Simulation summary

PBE run on SnGeSb4S8, 2D sheet finished: mean nearest-neighbour distance = 2.626 Å, distance between the outermost atomic planes = 10.48 Å, unit-cell parameter a = 3.893 Å, unit-cell parameter b = 6.781 Å, average distance from the S site to the atoms in its nearest-neighbour shell = 2.817 Å
PBEsol run on AlIn2Cu3O6 (space group C2/m), under biaxial strain of +3% in the (001) plane, other dimensions fixed finished: mean nearest-neighbour distance = 1.936 Å, shortest bond length from Al to its first coordination sphere = 1.920 Å, longest Al–neighbour distance in the first coordination sphere = 2.060 Å
PBE run on Ni2CoSi6 (space group P-3m1), under +6.75% shear between [1-100] and [0001] finished: mean nearest-neighbour distance = 2.311 Å, shortest bond length from Co to its first coordination sphere = 2.302 Å, longest Co–neighbour distance in the first coordination sphere = 2.348 Å
r²SCAN run on ZrS2, 2D sheet, -0.75% in-plane biaxial strain finished: mean nearest-neighbour distance = 2.564 Å, distance between the outermost atomic planes = 2.898 Å, shortest bond length from Zr to its first coordination sphere = 2.564 Å, longest Zr–neighbour distance in the first coordination sphere = 2.564 Å
PBEsol run on ordered Al0.75Ga0.25Bi (space group P-43m), under biaxial strain of +1% in the (001) plane, other dimensions fixed finished: mean nearest-neighbour distance = 2.764 Å, shortest bond length from Al to its first coordination sphere = 2.767 Å, longest Al–neighbour distance in the first coordination sphere = 2.767 Å
PBE run on NiFe2 (space group Fd-3m) (remark: doubtful) finished: mean nearest-neighbour distance = 2.449 Å
PBEsol run on NbSeTe, 2D sheet, +2% in-plane biaxial strain finished: mean nearest-neighbour distance = 2.652 Å, distance between the outermost atomic planes = 3.821 Å, shortest bond length from Nb to its first coordination sphere = 2.576 Å, longest Nb–neighbour distance in the first coordination sphere = 2.814 Å
PBEsol run on Ga2CdSe4 (space group I-4), using the CdGa2S4 cell parameters finished: mean nearest-neighbour distance = 2.397 Å, average distance from the Se site to its 3 nearest neighbors = 2.439 Å
PBEsol run on TiMo (space group Pm-3m), using the NbTi cell parameters finished: mean nearest-neighbour distance = 2.791 Å, average distance from the Mo site to its 8 nearest neighbors = 2.791 Å
PBE run on Yb2SO (space group P4/mmm), under biaxial strain of +2% in the (001) plane, other dimensions fixed (remark: doubtful) finished: mean nearest-neighbour distance = 2.636 Å, shortest bond length from O to its first coordination sphere = 2.636 Å, longest O–neighbour distance in the first coordination sphere = 2.672 Å
PBE+D3(BJ) run on VTaO5 (space group P21/m), under +2.4% shear between [100] and [010] (remark: doubtful: the cell may not be fully relaxed) finished: mean nearest-neighbour distance = 1.792 Å, longest O–neighbour distance in the first coordination sphere = 2.112 Å
PBE+D3(BJ) run on WMo2S6 (space group Cm), +1.5% uniaxial strain along [010], other dimensions held finished: mean nearest-neighbour distance = 2.400 Å, shortest bond length from Mo to its first coordination sphere = 2.395 Å, longest Mo–neighbour distance in the first coordination sphere = 2.412 Å
PBEsol run on WMo3N4 (space group P-6m2), +2.4% shear strain between [11-20] and [1-100] finished: mean nearest-neighbour distance = 2.136 Å, shortest bond length from Mo to its first coordination sphere = 2.130 Å, longest Mo–neighbour distance in the first coordination sphere = 2.230 Å
PBE run on NbAsO5 (space group P4/nmm), +2% [110] uniaxial strain, lateral dimensions fixed finished: mean nearest-neighbour distance = 1.728 Å, shortest bond length from O to its first coordination sphere = 1.709 Å, longest O–neighbour distance in the first coordination sphere = 1.774 Å
r²SCAN run on PtRb2C2 (space group P-3m1), using the Cs2PtC2 cell parameters finished: mean nearest-neighbour distance = 2.235 Å, average distance from the Rb site to its 15 nearest neighbors = 3.813 Å
PBEsol run on beta-ZnNi (space group Pm-3m), using the NiMn cell parameters finished: mean nearest-neighbour distance = 2.486 Å, average distance from the Zn site to its 8 nearest neighbors = 2.486 Å
LDA run on CaCdSi2O6 (space group C2/c), on the lattice of CaZnSi2O6 finished: mean nearest-neighbour distance = 1.711 Å, average distance from the Cd site to its 6 nearest neighbors = 2.164 Å
PBEsol run on BiCuMg (space group F-43m), using the MgNiBi cell parameters finished: mean nearest-neighbour distance = 2.673 Å, average distance from the Cu site to its 8 nearest neighbors = 2.673 Å
PBE+D3(BJ) run on GeSSe (space group P3m1), +2% [11-20] uniaxial strain, lateral dimensions fixed finished: mean nearest-neighbour distance = 2.492 Å, shortest bond length from S to its first coordination sphere = 2.436 Å, longest S–neighbour distance in the first coordination sphere = 2.469 Å
r²SCAN run on GaScMgO4 (space group R3m), under biaxial strain of +3% in the (0001) plane, other dimensions fixed finished: mean nearest-neighbour distance = 2.003 Å, shortest bond length from Ga to its first coordination sphere = 1.930 Å, longest Ga–neighbour distance in the first coordination sphere = 1.967 Å
PBE run on Ta3Si5 (space group Pmmm), on the lattice of Ta3Ge5 finished: mean nearest-neighbour distance = 2.653 Å, average distance from the Si site to its 8 nearest neighbors = 2.726 Å
PBE+D3(BJ) run on ReSSe (space group P-6m2), using the WSSe cell parameters finished: mean nearest-neighbour distance = 2.454 Å, average distance from the Re site to its 6 nearest neighbors = 2.471 Å
PBEsol run on Sn3Pb3Ca2 (space group P-4m2), under biaxial strain of +1.5% in the (001) plane, other dimensions fixed finished: mean nearest-neighbour distance = 3.392 Å, shortest bond length from Sn to its first coordination sphere = 3.381 Å, longest Sn–neighbour distance in the first coordination sphere = 3.440 Å
PBEsol run on Bi4PO4Br (space group C2/m), on the lattice of Bi4PO4I finished: mean nearest-neighbour distance = 2.408 Å, average distance from the Br site to its 22 nearest neighbors = 3.687 Å